Simulation summary

| formula | symmetry | theory | formation energy per atom [eV/atom] | measured |
|---|---|---|---|---|
| α-sodium trioxovanadate(V) | C2/c, #15 | r2SCAN+rVV10 | -2.52 | formation enthalpy = -1145.8 kJ/mol (298 K) |
| DyBi2O4Cl | P4/mmm, #123 | r²SCAN | -2.25 | - |
| Ba2Ni2Si | R-3m | r2SCAN+rVV10 | -0.35 | - |
| guanajuatite (bismuth(III) selenide) | - | r2SCAN+rVV10 | -0.43 | Bi2Se3 (R-3m): formation enthalpy = -33.9 kcal/mol, or -0.294 eV/atom (298 K, free-energy function of solid estimated, Knudsen effusion) |